| Crystal | System | Functional | Remark | Result |
|---|---|---|---|---|
| bare NiSi(010), in the setting Pnma, whose b is the shortest axis | surface Ni atom (bonded to 4 Si, and to Cl of the adsorbate; 0.1 Å above the adsorbate-free surface's top heavy atom) beside reacted SiCl4 (split into Cl3Si (on Ni and Si) and Cl (on Si)), coverage 0.89 per nm² | RPBE ΔSCF on r²SCAN+rVV10 geometries | its lab check passed, but had no case like this; the thin slab distorts; the surface is metastable, as it has a lower form; its calibration, in a metal, may not carry over; other products may be lower | binding energy Eb of the nickel 2p3/2 level with respect to the Fermi energy after calibration to one experimental line 852.81 eV |
| clean NiAl(110) slab | surface Ni atom (bonded to H, 6 Al and 4 Ni, and to Si of the adsorbate; level with the adsorbate-free surface's top heavy atom; one of 2 alike) beside intact adsorbed SiH3(NiPr2), adsorption density 1.08 nm⁻² | RPBE ΔSCF on r²SCAN+rVV10 geometries | its lab check passed, but had no case like this; partly dissociated, with a bond stretched by over 18% | binding energy Eb of the nickel 2p3/2 level with respect to the Fermi energy after calibration to one experimental line 853.27 eV; ΔBE(Ni 2p3/2) vs. the substrate peak 0.40 eV |